Simulation summary

According to r2SCAN+U, Reuss's bound at 300 K, MgNiO2 in P4/mmm has a Reuss bulk modulus at 300 K by r2SCAN+U of 179.7 GPa.
At the r2SCAN+U, Reuss's bound at 300 K level, Mo2O7Tm2 in I41/a shows a Reuss bulk modulus at 300 K by r2SCAN+U of 192.5 GPa.
At the r2SCAN+U, Reuss's bound at 300 K level, Pb2MoO4 in P-421c shows a Reuss bulk modulus at 300 K by r2SCAN+U of 40.9 GPa.
According to r2SCAN+U, Reuss's bound at 300 K, CrLi2O3 in C2/m has a Reuss bulk modulus at 300 K by r2SCAN+U of 113.0 GPa.